{"formula": "Ga2SiSe", "sg": "I-42d", "case": "(110) surface, 6.0 Å film", "xc": "optPBE-vdW", "remark": "doubtful: it includes the strain energy of another functional's geometry", "surface energy γ [J m⁻²]": 0.7}
{"formula": "Hf-Zr-Ag compound HfZrAg", "sg": "P4/nmm", "case": "(1 0 0) facet, 6.2 Å film", "xc": "MACE-MPA-0 (machine-learned potential)", "surface energy γ [J m⁻²]": 1.5}
{"formula": "ordered CdS0.5Se0.5", "sg": "Pmmn", "case": "(0 1 0) facet, 11.0 Å film", "xc": "HSE06", "remark": "doubtful: it includes the strain energy of another functional's geometry", "surface energy γ [J m⁻²]": 0.3}
{"formula": "SrCuO4 (strontium copper oxide)", "sg": "P-1", "case": "(0 0 1) facet, 18.4 Å film", "xc": "LDA+U", "remark": "doubtful: it includes the strain energy of another functional's geometry", "surface energy γ [J m⁻²]": 0.9}
{"formula": "L12 Rh3Ti", "case": "(1 1 1) facet, 11.0 Å film", "xc": "PBEsol", "surface energy γ [J m⁻²]": 2.5}
{"formula": "LaCoC2 (lanthanum cobalt carbide)", "sg": "Cc", "case": "(0 1 0) facet, 13.5 Å film", "xc": "r²SCAN+rVV10", "surface energy γ [J m⁻²]": 1.6}
{"formula": "Ru-Rh compound RuRh", "sg": "P-3m1", "case": "(10-11) facet, 9.0 Å film", "xc": "r²SCAN+SOC", "remark": "doubtful: it includes the strain energy of another functional's geometry", "surface energy γ [J m⁻²]": 3.1}
{"formula": "RuAl6Si2 (ruthenium aluminum silicide)", "sg": "P-62m", "case": "(10-10) facet, 11.7 Å film", "xc": "r²SCAN+SOC", "surface energy γ [J m⁻²]": 0.8}
{"formula": "BeSb2Si", "sg": "I-42d", "case": "(1 1 0) facet, 8.2 Å film", "xc": "SevenNet-l3i5+D3(BJ) (machine-learned potential)", "surface energy γ [J m⁻²]": 0.9}
{"formula": "K2ZrF6 (potassium zirconium fluoride)", "sg": "C2/c", "case": "(0 1 0) facet, 11.4 Å film", "xc": "HSE06", "surface energy γ [J m⁻²]": 0.3}
{"formula": "CeCoGe3 (cerium cobalt germanide)", "sg": "I4mm", "case": "(1 0 0) facet, 8.5 Å film", "xc": "PET-OMat-S (machine-learned potential)", "surface energy γ [J m⁻²]": 1.0}
{"formula": "CN4VZr4", "sg": "I4mm", "case": "(1 1 0) facet, 9.0 Å film", "xc": "PBEsol", "surface energy γ [J m⁻²]": 1.4}